Within DFT-LDA, HfVSi4C6 (space group Cm) is found to have a net magnetic moment μ of 0.07 μB per atom.
Ta2O5 (space group C2/m) (strained +3% in shear between [001] and [010]) was studied in HSE06 hybrid DFT, where its average nearest-neighbor distance ⟨dNN⟩ equals 1.870 Å, its shortest Ta–neighbor distance in the first coordination shell equals 1.847 Å and its maximum first-shell Ta–neighbour separation r_max equals 2.071 Å.
Within BLYP, CaZn5As4 (space group P-3m1) is found to have a calculated VBM–CBM gap of 0.00 eV.
BaCoO2 (space group Cmme) (+1.5% biaxial strain in the (010) plane) was studied in SevenNet-0 (machine-learned potential), where its ΔE vs. the undeformed cell equals 3.656 meV atom⁻¹ and its avg. in-plane stress (+ = tension) equals 2.442 GPa.
ordered Hg0.4Mg0.6S0.8Se0.2 (space group R3m) was studied in mBJ, where its me* equals 0.27 m₀.
PbSiC2 (space group Pmm2) (P = 1.5 GPa) was studied in r2SCAN+rVV10, where its DOS within ~0.2 eV of EF equals 0.305 states/eV per atom.
Within TASK, TiFe2Ge (space group Fm-3m) (lattice fixed to that of HfFe2Ge) (remark: doubtful) is found to have a net magnetic moment μ of 0.98 μB per atom.
Pt4Ag3Sn (space group I4/mmm) (-2.4% biaxial strain in the (110) plane) was studied in r2SCAN meta-GGA, where its strain component in the direction normal to (110) equals 3.121 %.